Calculated properties

2H-MoTe2 (space group P63/mmc), uniaxial [0001] strain of -0.5% by LDA -> longitudinal stress in uniaxial tension (+) or compression (−) -0.268 GPa
C3Si2Ta (space group I-4m2) by PBEsol -> lowest zone-centre optic mode frequency (negative when imaginary) 146.1 cm-1, ab-plane electron-phonon resistivity at 300 K 49.40 μΩ·cm, c-axis electron-phonon resistivity at 300 K 141.4 μΩ·cm, λe-ph 0.717, mean free path of electrons at 300 K 3.012 nm
Ga3LaSc2 (space group P4/mmm), biaxial ε∥ = +1.6%, (001) plane by rev-vdW-DF2 -> cell volume per atom 21.2 A^3/atom
ordered Al0.25In0.75N (space group Pm-3m) by HSE06 -> lowest zone-centre optic mode frequency (negative when imaginary) -243.9 cm-1